Formula; System; Functional; Remark; ΔE_ads for the molecularly adsorbed state (negative = stable) [eV]
bare W(110); 1,2,4-triazole adsorbed, 1.13 nm² cell; RPBE//r2SCAN+rVV10; not checked against measurements; -0.84
amorphous SiO2 with a methylated surface, used as a model of SiOCH, having 2.8 Si-CH3 and 1.4 OH per square nanometer; "pentakis(dimethylamido)tantalum adsorbed on a full inhibitor layer of (dimethylamino)trimethylsilane (bound by SiMe3(NMe2) + H* → SiC3H9* + C2H7N; 0.7 per nm²), 1.45 nm² supercell"; ωB97M-V//r2SCAN+rVV10; "not checked against measurements; one patch of a glass that a learned potential made; the slab may have a lower form"; -0.93
amorphous Si3N4 film surface with NH2 and NH site densities of 4.3 and 4.3 nm⁻², respectively; "tricarbonyl(2,3-dimethylbutadiene)ruthenium adsorbed on a full inhibitor layer of acetic acid (bound by AcOH + NH2* → C2H3O2* + NH3; 4.3 per nm²), 1.16 nm² supercell"; HSE06-D3(BJ)//r2SCAN+rVV10; "not checked against measurements; one patch of a glass that a learned potential made; the slab has a lower form"; -0.71
chlorinated (-111) surface of monoclinic HfO2 with terminal and bridging Cl coverages of 2.3 and 6.9 nm⁻², respectively; butanethiol adsorbed, 1.31 nm² supercell; ωB97M-V//r2SCAN+rVV10; "not checked against measurements; includes the strain of a crowded layer"; -0.60
amorphous Al2O3 with 7.2 OH per nm²; "bis(ethylbenzene)molybdenum adsorbed on a full inhibitor layer of aniline (bound by aniline + OH* → C6H6N* + H2O; 4.5 per nm²), less one molecule per cell,, 1.11 nm² cell"; rev-vdW-DF2//r2SCAN+rVV10; "not checked against measurements; one patch of a glass that a learned potential made; the slab has a lower form"; -0.78
bare Ru(0001); "H2 adsorbed on a full inhibitor layer of butylphosphonic acid (bound by BuPO3H2 → PC4H10O3* + ½ H2; 5.7 per nm²), 1.57 nm² cell"; optB88-vdW//r2SCAN+rVV10; "r2SCAN+rVV10 missed its lab check on layers' densities and losses; includes a rearrangement of the surface"; -0.15
bare TiN(100); "(2,4-dimethylpentadienyl)(ethylcyclopentadienyl)ruthenium adsorbed on a full inhibitor layer of butanethiol (bound by BuSH → C4H9S* + ½ H2; 5.6 per nm²), 1.78 nm² cell"; rev-vdW-DF2//r2SCAN+rVV10; "not checked against measurements; the reference layer relaxed to a lower form"; -0.40